DFT results

Calculations on RuSi (Pm-3m, No. 221) (under (110)[1-11] shear, all other stress components relaxed) with r2SCAN (remark: past the first instability in r2SCAN) yield a shortest Ru-Si distance (among the unstrained crystal's neighbours, at the highest stress) of 2.43 Å, a longest Ru-Si distance (among the unstrained crystal's neighbours, at the highest stress) of 2.81 Å, a shortest Ru-Ru distance (among the unstrained crystal's neighbours, at the highest stress) of 2.81 Å, a longest Ru-Ru distance (among the unstrained crystal's neighbours, at the highest stress) of 3.16 Å, a shortest Si-Si distance (among the unstrained crystal's neighbours, at the highest stress) of 2.81 Å and a longest Si-Si distance (among the unstrained crystal's neighbours, at the highest stress) of 3.16 Å.